Crystal; System; Theory; Bond length C-N [Å]; Shortest bond length C-C [Å]; Longest bond length C-C [Å]; Height above the adsorbate-free surface's top heavy atom [Å]
pristine Ir(111); C atom (bonded to N and 3 C) of intact adsorbed Ta(NtBu)(NEt2)3, coverage 0.63 per nm²; r2SCAN+rVV10; 1.50; 1.53; 1.54; 3.3